Calculated properties

Formula & Symmetry & System & Functional & Remark & Highest phonon wavenumber at q = 0 (without LO–TO splitting) [cm-1] \\
\hline
Tl₂ScLuSe₄ & P2/m & - & PET-OMat-S (machine-learned potential) & without LO-TO splitting & 218 \\
TeAsI & C2/m & - & vdW-DF & without LO-TO splitting & 199 \\
Bi₂Zn & P3̄m1 & - & vdW-DF2 & without LO-TO splitting & 87 \\
V₃Si₅C₈ & P3m1 & - & PET-OMat-S (machine-learned potential) & without LO-TO splitting & 821 \\
VNa₃Te₄ & R3m & - & BEEF-vdW & without LO-TO splitting & 268 \\
tetragonal CHN & - & at 0.5 GPa & PET-OMAD-S+D3(BJ) (machine-learned potential) & without LO-TO splitting & 3012 \\
Al₄In₂LuY & P4/mmm & - & MACE-MPA-0 (machine-learned potential) & without LO-TO splitting & 236 \\
CoFeCu₈ & Cmmm & - & MACE-MPA-0 (machine-learned potential) & without LO-TO splitting & 231 \\
Ag₂Co₂Ca₃SrN₂ & Fmmm & - & hybrid DFT (HSE06) & without LO-TO splitting & 772 \\
Pt₄ZrSe₈Te₂ & P3m1 & - & rVV10 & without LO-TO splitting & 231 \\
PtLiRbF₆ & P312 & - & DFT (r2SCAN) & without LO-TO splitting & 592 \\
InRb₂H₅ & P4/mmm & - & DFT (PBEsol) & without LO-TO splitting & 1329 \\
BiScBa₂O₆ & Fm3̄m & - & MACE-MPA-0 (machine-learned potential) & without LO-TO splitting & 688 \\
SrAg2GeSi & I4mm & - & PET-OMat-S (machine-learned potential) & without LO-TO splitting & 320 \\
ZnCd₂S₂Se & P3m1 & at 4.5 GPa & DFT (PBEsol) & without LO-TO splitting & 329 \\
La2Ti2HfZrPt4 & C222 & - & hybrid DFT (HSE06) & without LO-TO splitting & 277 \\
PtRhFeV & Pmmm & - & MACE-MPA-0 (machine-learned potential) & without LO-TO splitting & 216 \\
Cu₃MoTi₃ & R3m & - & SevenNet-0 (machine-learned potential) & doubtful: it relaxed to a cell whose proportions differ from the given one's by over 8%; without LO-TO splitting & 237 \\
SnNiCo & P6̄2m & - & MACE-MPA-0 (machine-learned potential) & without LO-TO splitting & 239 \\
In₃AuP₂Te₂ & P4̄m2 & - & DFT (PBEsol) & without LO-TO splitting & 298 \\
LuLa₆Se₈ & Fm3̄m & - & DFT (PBEsol) & without LO-TO splitting & 191 \\
Au₂GeSe₃ & Cm & - & DFT (r2SCAN) & without LO-TO splitting & 276 \\
NiBaGe₂ & Cmcm & - & DFT (PBEsol) & without LO-TO splitting & 226 \\
C₂₀H₁₂N₄S₄ & C2/c & - & rVV10 & doubtful: the cell isn't fully relaxed; without LO-TO splitting & 3165 \\
MgPo & F4̄3m & - & DFT-LDA & without LO-TO splitting & 233 \\
Mn₃SrO₄ & Cmmm & - & DFT (PBEsol) & without LO-TO splitting & 558 \\
Ni₇Co & P6̄m2 & - & DFT-LDA & without LO-TO splitting & 318 \\
RhGe₂ & Fm3̄m & - & DFT-LDA & without LO-TO splitting & 190 \\
In₄V₂Ca & I4/mmm & - & PET-OMat-S (machine-learned potential) & not the ground state; without LO-TO splitting & 211 \\
Li3AsSe4 & P-43m & - & DFT (PBEsol) & without LO-TO splitting & 372 \\
Os₃Cr & Pmmn & - & hybrid DFT (HSE06) & without LO-TO splitting & 271 \\
CdSr2MoO5 & Immm & - & SevenNet-0 (machine-learned potential) & doubtful: it relaxed to a cell whose proportions differ from the given one's by over 8%; without LO-TO splitting & 596 \\